{"formula": "alpha-quartz SiO2", "case": "C_Si-Ge_Si associate, charge -1, spin 1/2, about C1 symmetry, nucleus: O with 1 C at 1.40 Å and 1 Si at 1.62 Å, 4.07 Å from the atom with the most spin", "xc": "r2SCAN on HSE06 geometries", "remark": "this charge is never the stable one", "quadrupole coupling eQVzz/h of ¹⁷O [MHz]": -9.55, "net spin on the atom (in its Voronoi cell) [electrons]": 0.020}
{"formula": "the gas-phase dissociative electron attachment e⁻ + HfCl(OH)2 → Hf(OH)2 + Cl⁻", "xc": "r2SCAN-D4//ωB97X-D3(BJ)", "remark": "not checked against measurements", "thermochemical threshold energy at 0 K [eV]": 2.08}